DFT results

Sr₂AuBiO₆ in C2/m, -0.8% biaxial strain in the (010) plane
functional: r2SCAN
energy relative to the unstrained cell: 0.945 meV/atom
mean in-plane stress, positive in tension: -1.254 GPa

aluminum antimonide in P4₂/mnm, -0.5% uniaxial strain along [110]
functional: r2SCAN
energy relative to the unstrained cell: 0.124 meV/atom
uniaxial stress, positive in tension: -0.255 GPa

YNiB₂ in Amm2, +1.5% uniaxial strain along [100]
functional: CHGNet 0.3.0 (machine-learned potential)
energy relative to the unstrained cell: 1.198 meV/atom
uniaxial stress, positive in tension: 1.948 GPa

ordered In₀.₂Ga₀.₈P in R3m, -1% uniaxial strain along [0001]
functional: SG4
energy relative to the unstrained cell: 1.041 meV/atom
uniaxial stress, positive in tension: -1.485 GPa